## zinc-blende GaAs in F-43m, Au on Ga's site, net spin 3 μB at charge +1 and 2 μB at charge 0
HSE results
remark: the spin is unsure; one charge would lose its carrier to a band; such values missed their lab check
structural relaxation energy of the q = +1 state from the atomic positions of the q = 0 state: 0.13 eV
Huang–Rhys factor in charge state +1, starting from the geometry of charge state 0: 11
effective mode energy in charge state +1, one-dimensional +1/0 configuration coordinate: 11 meV
structural relaxation energy of the q = 0 state from the atomic positions of the q = +1 state: 0.14 eV
Huang–Rhys factor in charge state 0, starting from the geometry of charge state +1: 11
effective mode energy in charge state 0, one-dimensional +1/0 configuration coordinate: 11 meV

## an adatom of O on free-standing monolayer h-BN
HSE results
remark: the carrier is lower when delocalised; the conduction band edge is a weakly bound state; such values missed their lab check
(+/0) thermodynamic transition level below the conduction band edge: 7.09 eV